Ru(10-10) with subsurface interstitial O (least strongly bound atom of the O adlayer (10.1 nm⁻², 7 per cell), lowest-energy site at a depth of 2.15 to 4.3 Å, other adatoms remaining on the surface) was studied in rev-vdW-DF2 (remark: metastable, as a structure with another adatom moved lies lower), where its maximum displacement of a substrate atom due to all O atoms in the supercell equals 0.35 Å and its substrate distortion energy E_dist per cell from all oxygen atoms combined equals 2.81 eV. Within rev-vdW-DF2, Al-terminated γ-TiAl(110) with subsurface interstitial B (indices of the four-atom cell, 1.5 B atoms/nm², most stable site up to 2.15 Å deep) is found to have a maximum relaxation distance of any host atom of 0.26 Å and a host deformation energy of 0.36 eV. Within rev-vdW-DF2, F at the transition state for diffusion into the stepped Mo(321) surface (10.8 F/nm² (6/cell), weakest-bound adatom, surface ↔ subsurface (≤ 2.15 Å deep), most stable site of each, rest on the surface) is found to have a maximum displacement of a substrate atom due to all F atoms in the supercell of 0.84 Å and a substrate distortion energy E_dist per cell from all fluorine atoms combined of 3.11 eV. the Cl/Rh(110) penetration TS (1.6 chlorine atoms per square nanometre, between its most stable site on the surface and its most stable site 2.15 to 4.3 Å down) was studied in rev-vdW-DF2, where its maximum relaxation distance of any host atom equals 0.84 Å and its host deformation energy equals 3.57 eV. Within rev-vdW-DF2, the saddle point for B migration into the Sc-terminated (010) surface of ScSi (axes c < a < b, 1.7 B atoms/nm², between its most stable site on the surface and that up to 2.15 Å deep) is found to have a maximum relaxation distance of any host atom of 0.50 Å and a host deformation energy of 1.01 eV. the N adatom on the Si-terminated ZrSi2(021) surface (axes c < a < b, the most weakly bound atom of an adsorbed layer of 9.8 N atoms/nm² (6 per cell), with the others left on the surface, most stable site) was studied in rev-vdW-DF2 (remark: the layer reconstructs the surface, and other reconstructions may be lower), where its maximum displacement of a substrate atom due to all N atoms in the supercell equals 1.22 Å and its substrate distortion energy E_dist per cell from all nitrogen atoms combined equals 5.06 eV. Within rev-vdW-DF2, the transition state for diffusion of F into the Si-terminated NiSi2(111) surface (the most weakly bound atom of an adsorbed layer of 9.8 F atoms/nm² (5 per cell), with the others left on the surface, between its most stable site on the surface and that up to 2.58 Å deep) (remark: the saddle leads to a state with another adatom moved) is found to have a maximum displacement of a substrate atom due to all F atoms in the supercell of 1.63 Å and a substrate distortion energy E_dist per cell from all fluorine atoms combined of 2.38 eV. Within rev-vdW-DF2, Ti(0001) with subsurface interstitial C (1.9 carbon atoms per nm², in the most stable of the sites lying up to 2.15 Å under the surface) (remark: magnetic, but relaxed without spin) is found to have a maximum relaxation distance of any host atom of 0.30 Å and a host deformation energy of 0.37 eV. O occupying a subsurface interstitial site under the tetragonal MoSi2(110) surface with mixed Mo/Si termination (1.9 oxygen atoms per nm², in the most stable of the sites lying up to 2.15 Å under the surface) was studied in rev-vdW-DF2 (remark: a host atom moved far off its site), where its maximum relaxation distance of any host atom equals 1.40 Å and its host deformation energy equals 1.62 eV.